Calculated properties

r2SCAN+rVV10 run on Cs2Sn2O3 [P21] finished: mh* along the heaviest direction = 3.82 mₑ, splitting between the top two valence bands at the VBM = 0.31 eV, minimum energy separation to the next conduction band for states near the CBM = 0.00 eV, minimum splitting between the top two valence bands near the VBM = 0.27 eV
r2SCAN meta-GGA run on PbCrSe2 [Cmcm] finished: mh* along the heaviest direction = 1.72 mₑ, splitting between the top two valence bands at the VBM = 0.50 eV, minimum energy separation to the next conduction band for states near the CBM = 0.26 eV, minimum splitting between the top two valence bands near the VBM = 0.00 eV
GGA-PBE run on KSbS2 [No. 15] finished: mh* along the heaviest direction = 2.34 mₑ, DOS effective mass md* for holes = 1.36 mₑ, splitting between the top two valence bands at the VBM = 0.52 eV, minimum splitting between the top two valence bands near the VBM = 0.45 eV, largest effective mass of either carrier type along any direction = 4.08 mₑ
GGA-PBE run on MgSbAsO6 [No. 149] finished: mh* along the heaviest direction = 21.73 mₑ, DOS effective mass md* for holes = 15.81 mₑ, splitting between the top two valence bands at the VBM = 0.48 eV, minimum splitting between the top two valence bands near the VBM = 0.00 eV
r2SCAN+rVV10 run on CsAgBr2 [Cmcm] finished: mh* along the heaviest direction = 21.6 mₑ, splitting between the top two valence bands at the VBM = 0.00 eV, minimum energy separation to the next conduction band for states near the CBM = 0.91 eV, minimum splitting between the top two valence bands near the VBM = 0.00 eV, splitting between the spin-up and spin-down conduction band minima = 0.00 eV, energy separation between the VBM and the opposite-spin valence band edge = 0.00 eV
r2SCAN meta-GGA run on double perovskite Ba2ScSbO6 finished: mh* along the heaviest direction = 2.01 mₑ, splitting between the top two valence bands at the VBM = 0.00 eV, minimum energy separation to the next conduction band for states near the CBM = 1.01 eV, minimum splitting between the top two valence bands near the VBM = 0.00 eV, splitting between the spin-up and spin-down conduction band minima = 0.00 eV, energy separation between the VBM and the opposite-spin valence band edge = 0.00 eV
r2SCAN+rVV10 run on AuI [Cmme] finished: mh* along the heaviest direction = 0.69 mₑ, splitting between the top two valence bands at the VBM = 0.74 eV, minimum energy separation to the next conduction band for states near the CBM = 0.00 eV, minimum splitting between the top two valence bands near the VBM = 0.68 eV, largest effective mass of either carrier type along any direction = 1.00 mₑ, DOS effective mass (electron or hole, whichever is larger) = 1.32 mₑ
r2SCAN meta-GGA run on HgSbO3 [P-31m] finished: mh* along the heaviest direction = 1.67 mₑ, splitting between the top two valence bands at the VBM = 1.21 eV, minimum energy separation to the next conduction band for states near the CBM = 3.84 eV, minimum splitting between the top two valence bands near the VBM = 1.07 eV
r2SCAN meta-GGA run on AgNbO3 [No. 46] finished: mh* along the heaviest direction = 5.80 mₑ, splitting between the top two valence bands at the VBM = 0.23 eV, minimum energy separation to the next conduction band for states near the CBM = 0.26 eV, minimum splitting between the top two valence bands near the VBM = 0.00 eV, Nv*K* (electrons) = 1.0
r2SCAN+rVV10 run on RhSeCl [No. 12] finished: mh* along the heaviest direction = 3.80 mₑ, splitting between the top two valence bands at the VBM = 0.47 eV, minimum energy separation to the next conduction band for states near the CBM = 0.41 eV, minimum splitting between the top two valence bands near the VBM = 0.33 eV, smallest principal electron effective mass in the layer plane = 0.40 mₑ, in-plane m*e,max/m*e,min = 1.7
r2SCAN meta-GGA run on trigonal Mg3As2 finished: mh* along the heaviest direction = 1.42 mₑ, splitting between the top two valence bands at the VBM = 0.50 eV, minimum energy separation to the next conduction band for states near the CBM = 0.62 eV, minimum splitting between the top two valence bands near the VBM = 0.41 eV, splitting between the spin-up and spin-down conduction band minima = 0.00 eV, energy separation between the VBM and the opposite-spin valence band edge = 0.00 eV
r2SCAN meta-GGA run on LiBiO2 [No. 49] finished: mh* along the heaviest direction = 5.63 mₑ, splitting between the top two valence bands at the VBM = 0.28 eV, minimum energy separation to the next conduction band for states near the CBM = 0.05 eV, minimum splitting between the top two valence bands near the VBM = 0.06 eV
r2SCAN+rVV10 run on Nb3TeI7 [No. 156] finished: mh* along the heaviest direction = 5.27 mₑ, splitting between the top two valence bands at the VBM = 0.00 eV, minimum energy separation to the next conduction band for states near the CBM = 0.79 eV, minimum splitting between the top two valence bands near the VBM = 0.00 eV, mean conduction-band effective mass parallel to the layers = 2.07 mₑ
r2SCAN meta-GGA run on β-CuI [No. 164] finished: mh* along the heaviest direction = 2.82 mₑ, splitting between the top two valence bands at the VBM = 0.00 eV, minimum energy separation to the next conduction band for states near the CBM = 1.41 eV, minimum splitting between the top two valence bands near the VBM = 0.00 eV, r2SCAN-calculated average conduction-band effective mass parallel to the layers = 0.32 mₑ [measured: CuI (F-43m): hole mass 1.4 m_e (from emission band temperature shift, exciton-electron collision emission)]
r2SCAN meta-GGA run on SrMg2P2 [P-3m1] finished: mh* along the heaviest direction = 0.78 mₑ, splitting between the top two valence bands at the VBM = 0.00 eV, minimum energy separation to the next conduction band for states near the CBM = 1.52 eV, minimum splitting between the top two valence bands near the VBM = 0.00 eV, splitting between the spin-up and spin-down conduction band minima = 0.00 eV, energy separation between the VBM and the opposite-spin valence band edge = 0.00 eV
r2SCAN+rVV10 run on Li2PbS2 [No. 164] finished: mh* along the heaviest direction = 0.81 mₑ, splitting between the top two valence bands at the VBM = 1.15 eV, minimum energy separation to the next conduction band for states near the CBM = 1.68 eV, minimum splitting between the top two valence bands near the VBM = 1.06 eV
r2SCAN meta-GGA run on AuCl [No. 67] finished: mh* along the heaviest direction = 1.39 mₑ, splitting between the top two valence bands at the VBM = 1.23 eV, minimum energy separation to the next conduction band for states near the CBM = 1.26 eV, minimum splitting between the top two valence bands near the VBM = 1.16 eV, maximum electron or hole effective mass over all directions (r2SCAN) = 1.87 mₑ, larger of the electron and hole density-of-states effective masses (r2SCAN) = 1.51 mₑ
r2SCAN meta-GGA run on half-Heusler LiMgSb finished: mh* along the heaviest direction = 0.48 mₑ, splitting between the top two valence bands at the VBM = 0.00 eV, minimum energy separation to the next conduction band for states near the CBM = 0.91 eV, minimum splitting between the top two valence bands near the VBM = 0.00 eV
r2SCAN meta-GGA run on chalcopyrite CuFeSe2 finished: mh* along the heaviest direction = 1.40 mₑ, splitting between the top two valence bands at the VBM = 0.09 eV, minimum energy separation to the next conduction band for states near the CBM = 0.06 eV, minimum splitting between the top two valence bands near the VBM = 0.01 eV
r2SCAN meta-GGA run on Na2ZnSiSe4 [No. 121] finished: mh* along the heaviest direction = 2.54 mₑ, splitting between the top two valence bands at the VBM = 0.35 eV, minimum energy separation to the next conduction band for states near the CBM = 1.66 eV, minimum splitting between the top two valence bands near the VBM = 0.13 eV
r2SCAN+rVV10 run on Pb3V2O8 [R-3m] finished: mh* along the heaviest direction = 3.24 mₑ, splitting between the top two valence bands at the VBM = 0.68 eV, minimum energy separation to the next conduction band for states near the CBM = 0.00 eV, minimum splitting between the top two valence bands near the VBM = 0.38 eV, splitting between the spin-up and spin-down conduction band minima = 0.00 eV, energy separation between the VBM and the opposite-spin valence band edge = 0.00 eV
r2SCAN meta-GGA run on CrSeCl [Pmmn] (remark: or more) finished: mh* along the heaviest direction = 50 mₑ
r2SCAN+D4 run on GaGeS [No. 166] (remark: or more) finished: mh* along the heaviest direction = 50 mₑ
r2SCAN+rVV10 run on Ra3SnS4 [No. 160] finished: mh* along the heaviest direction = 0.73 mₑ, splitting between the top two valence bands at the VBM = 1.90 eV, minimum energy separation to the next conduction band for states near the CBM = 0.00 eV, minimum splitting between the top two valence bands near the VBM = 1.73 eV
r2SCAN meta-GGA run on Li4ScTaN4 [No. 10] finished: mh* along the heaviest direction = 4.14 mₑ, splitting between the top two valence bands at the VBM = 0.05 eV, minimum energy separation to the next conduction band for states near the CBM = 1.41 eV, minimum splitting between the top two valence bands near the VBM = 0.00 eV
r2SCAN+rVV10 run on 1T-PtS2 finished: mh* along the heaviest direction = 0.81 mₑ, splitting between the top two valence bands at the VBM = 1.02 eV, minimum energy separation to the next conduction band for states near the CBM = 0.88 eV, minimum splitting between the top two valence bands near the VBM = 0.92 eV, mean conduction-band effective mass parallel to the layers = 0.34 mₑ
r2SCAN+rVV10 run on LiMnAs [No. 129] finished: mh* along the heaviest direction = 3.00 mₑ, splitting between the top two valence bands at the VBM = 0.00 eV, minimum energy separation to the next conduction band for states near the CBM = 0.00 eV, minimum splitting between the top two valence bands near the VBM = 0.00 eV
r2SCAN meta-GGA run on SrGa4O7 [C2/c] (remark: or more) finished: mh* along the heaviest direction = 50 mₑ
r2SCAN+rVV10 run on ordered GaSe0.75S0.25 [No. 160] finished: mh* along the heaviest direction = 1.78 mₑ, splitting between the top two valence bands at the VBM = 1.17 eV, minimum energy separation to the next conduction band for states near the CBM = 0.75 eV, minimum splitting between the top two valence bands near the VBM = 1.00 eV, mean conduction-band effective mass parallel to the layers = 0.17 mₑ
r2SCAN+rVV10 run on RbCd2SbBr2 [No. 115] (remark: or more) finished: mh* along the heaviest direction = 50 mₑ
r2SCAN+rVV10 run on Pb2CdO2Cl2 [No. 12] finished: mh* along the heaviest direction = 2.27 mₑ, splitting between the top two valence bands at the VBM = 0.97 eV, minimum energy separation to the next conduction band for states near the CBM = 0.52 eV, minimum splitting between the top two valence bands near the VBM = 0.68 eV, mean conduction-band effective mass parallel to the layers = 0.41 mₑ
r2SCAN+rVV10 run on InI [No. 63] finished: mh* along the heaviest direction = 0.69 mₑ, splitting between the top two valence bands at the VBM = 1.12 eV, minimum energy separation to the next conduction band for states near the CBM = 0.87 eV, minimum splitting between the top two valence bands near the VBM = 0.79 eV